Calculated properties

Compound & System & Method & Remark & Segregation energy relative to a substitutional site in bulk RuAl (negative = favorable segregation) [eV] \\
\hline
S substituting for Al at the Σ9 (221)[1-10] symmetric tilt grain boundary in CsCl-type RuAl & substituting on the most compressed Al site, one solute atom per 0.80 nm² & r²SCAN & not checked against measurements & -0.80 \\